Simulation summary

[DD-PBE0 on HSE06 geometries] HfO₄Zr [#7], strontium-on-hafnium substitution next to an yttrium-on-hafnium substitution, polar orthorhombic phase, Hf and Zr in alternate (001) planes, charge 0, spin 1/2, about C1 symmetry, nucleus: Sr with 8 O at 2.34 to 2.86 Å, part of the defect, 2.45 Å from the atom with the most spin (remark: a lower, rearranged state exists): nuclear quadrupole coupling constant of ⁸⁷Sr = -85.0 MHz, integrated spin magnetization in the atom's Voronoi volume = 0.000 electrons
[r2SCAN on HSE06 geometries] monoclinic HfO₂ [#14], strontium-on-hafnium substitution next to a tantalum-on-hafnium substitution, charge 0, spin 1/2, about C1 symmetry, nucleus: Sr with 7 O at 2.32 to 2.47 Å, part of the defect, 2.37 Å from the atom with the most spin (remark: the sign means little, as η is near 1): nuclear quadrupole coupling constant of ⁸⁷Sr = 70.7 MHz